Computed values

| Compound | System | Theory | Remark | Result |
|---|---|---|---|---|
| Si-substituted polar orthorhombic HfO₂ (6.25% of cation sites) with plane-by-plane dopant filling of adjacent cation planes normal to the Pca2_1 c axis | fully relaxed Hf₃₀Si₂O₆₄ supercell, single-domain, x_1 along the long axis and x_3 along P, with P referenced to fluorite | DFT (PBEsol) | not checked against measurements | d33,f (clamped film, along c) -3.46 pm/V |
| calcium- and titanium-codoped wurtzite GaN, with 16.7% and 16.7% of cation sites occupied, respectively | (0001) film, 0% biaxial strain, one Ga₃₂Ca₈Ti₈N₄₈ SQS, single-domain | r²SCAN+rVV10 | this method missed its lab check | effective thin-film piezoelectric coefficient d33,f (substrate-clamped, along the surface normal) 4.81 pm/V |
| wurtzite GaN with In on 8.33% of the cation sites | (0001) film at 0% biaxial strain, one quasi-random Ga44In4N48 cell, single domain | r²SCAN+rVV10 | this method missed its lab check | effective thin-film piezoelectric coefficient d33,f (substrate-clamped, along the surface normal) 2.21 pm/V |
| Pca2_1 Hf₀.₅Zr₀.₅O₂:V with 12.5% V and 3.12% charge-compensating vacancies, both on the cation sublattice | unstressed, one Zr₁₄Hf₁₃V₄O₆₄ special quasi-random structure, single-domain, long axis labelled 1, positive 3 along the polarization relative to the fluorite parent phase | DFT-LDA | not checked against measurements | d33,f (clamped film, along c) -7.32 pm/V |
| Si-doped polar orthorhombic Hf₀.₅Zr₀.₅O₂ (Pca2₁) with Si on 6.25% of cation sites | (001)-oriented film, ε = -2% (biaxial), one Hf₁₅Zr₁₅Si₂O₆₄ special quasirandom structure, monodomain, x1 along the long cell axis, x3 along P referenced to fluorite | DFT (PBEsol) | not checked against measurements | effective thin-film piezoelectric coefficient d33,f (substrate-clamped, along the surface normal) -3.55 pm/V |
| Gd-doped polar orthorhombic ZrO₂ (Pca2₁) with Gd on 12.5% of cation sites and charge-compensating vacancies on 3.12% of O sites | (001)-oriented film, ε = 0% (biaxial), one Zr₂₈Gd₄O₆₂ special quasirandom structure, monodomain, x1 along the long cell axis, x3 along P referenced to fluorite | DFT-LDA | not checked against measurements; a more distorted form of the stress-free polar phase is lower | effective thin-film piezoelectric coefficient d33,f (substrate-clamped, along the surface normal) -2.06 pm/V |
| scandium-doped wurtzite AlN (41.7% of cation sites) | (0001) film, +3% biaxial strain, one Al₂₈Sc₂₀N₄₈ SQS, single-domain | r²SCAN+rVV10 | not checked against measurements; functionals disagree widely | effective thin-film piezoelectric coefficient d33,f (substrate-clamped, along the surface normal) 42.07 pm/V |
| Zn-doped polar orthorhombic Hf₀.₅Zr₀.₅O₂ (Pca2₁) with Zn on 3.12% of cation sites and charge-compensating vacancies on 1.56% of O sites | (001)-oriented film, ε = +2% (biaxial), one Zr₁₆Hf₁₅ZnO₆₃ special quasirandom structure, monodomain, x1 along the long cell axis, x3 along P referenced to fluorite | DFT-LDA | not checked against measurements | effective thin-film piezoelectric coefficient d33,f (substrate-clamped, along the surface normal) -5.67 pm/V |
| polar orthorhombic (Pca21) Hf0.5Zr0.5O2 with Ba on 6.25% of the cation sites and compensating vacancies on 3.12% of the O sites | (001) film at -2% biaxial strain, one quasi-random Hf15Zr15Ba2O62 cell, single domain, axis 1 the long one and 3 along the polarization as counted from fluorite | DFT (PBEsol) | not checked against measurements; functionals disagree widely | effective thin-film piezoelectric coefficient d33,f (substrate-clamped, along the surface normal) -3.04 pm/V |
| Y-doped polar orthorhombic Hf₀.₅Zr₀.₅O₂ (Pca2₁) with Y on 6.25% of cation sites and charge-compensating vacancies on 1.56% of O sites | (001)-oriented film, ε = -1% (biaxial), one Hf₁₅Zr₁₅Y₂O₆₃ special quasirandom structure, monodomain, x1 along the long cell axis, x3 along P referenced to fluorite | DFT (PBEsol) | not checked against measurements | effective thin-film piezoelectric coefficient d33,f (substrate-clamped, along the surface normal) -2.80 pm/V |
| calcium-doped wurtzite ZnO (41.7% of cation sites) | single-domain, fully relaxed Zn₂₈Ca₂₀O₄₈ supercell, one special quasi-random structure | DFT (PBEsol) | the same calculation in r2SCAN+rVV10 missed its lab check | d33,f (clamped film, along c) 22.91 pm/V |
| scandium-doped wurtzite AlN (25% of cation sites) | (0001) film, +1% biaxial strain, one Al₃₆Sc₁₂N₄₈ SQS, single-domain | DFT-LDA | not checked against measurements | effective thin-film piezoelectric coefficient d33,f (substrate-clamped, along the surface normal) 14.14 pm/V |
| Si-doped polar orthorhombic ZrO₂ (Pca2₁) with Si on 6.25% of cation sites | (111)-oriented film, ε = 0% (biaxial), one Zr₃₀Si₂O₆₄ special quasirandom structure, monodomain, x1 along the long cell axis, x3 along P referenced to fluorite | DFT-LDA | not checked against measurements | effective thin-film piezoelectric coefficient d33,f (substrate-clamped, along the surface normal) -2.13 pm/V |
| scandium-doped wurtzite GaN (41.7% of cation sites) | (0001) film, +1% biaxial strain, one Ga₂₈Sc₂₀N₄₈ SQS, single-domain | r²SCAN+rVV10 | this method missed its lab check | effective thin-film piezoelectric coefficient d33,f (substrate-clamped, along the surface normal) 13.92 pm/V |
| Y-doped polar orthorhombic Hf₀.₅Zr₀.₅O₂ (Pca2₁) with Y on 12.5% of cation sites and charge-compensating vacancies on 3.12% of O sites | (111)-oriented film, ε = +2% (biaxial), one Hf₁₄Zr₁₄Y₄O₆₂ special quasirandom structure, monodomain, x1 along the long cell axis, x3 along P referenced to fluorite | r²SCAN+rVV10 | not checked against measurements; the polar phase is strongly distorted | effective thin-film piezoelectric coefficient d33,f (substrate-clamped, along the surface normal) 3.26 pm/V |
| wurtzite GaN with B on 8.33% of the cation sites | (0001) film at +3% biaxial strain, one quasi-random Ga44B4N48 cell, single domain | DFT (PBEsol) | the same calculation in r2SCAN+rVV10 missed its lab check | effective thin-film piezoelectric coefficient d33,f (substrate-clamped, along the surface normal) 3.12 pm/V |